Simulation summary

Within PBEsol, the (11-20) surface of TaVN (P3m1) (7.5 Å film) is found to have a DOS within ~0.2 eV of E_F of 0.793 states/eV per atom.

Er1 Pt1 (Pnma) was studied in PBEsol, where its average volume per atom equals 21.3 Å³ per atom.

The (001) surface of MnAu2Sn6 (Immm) (7.1 Å film) was studied in PBEsol, where its magnetic moment equals 0.27 μ_B/atom.

O4 Rb2 U1(1 0 0) (I4/mmm) (6.5 Å film) was studied in PBEsol, where its surface energy equals 0.60 J/m2.

A neutral vacancy on the Mo sublattice (v_Mo) in Mo1 V3 (Fm-3m) (32-atom cell) was studied in PBEsol, where its DOS within ~0.4 eV of E_F equals 1.368 states/eV per atom.

Within HSE06, Nb1 V5 W4(1 1 0) (P4/mmm) (8.6 Å film) is found to have a DOS within ~0.2 eV of E_F of 0.675 states/eV per atom.

Within HSE06, La1 Lu1 Nb2 O8 (P2) is found to have a calculated largest energy gap near the Fermi level of 5.027 eV and a calculated E_gap (HOMO-LUMO) of 5.027 eV.

Within PBEsol, ScGa2AlN4 (Pm) is found to have a B_0 of 176 GPa.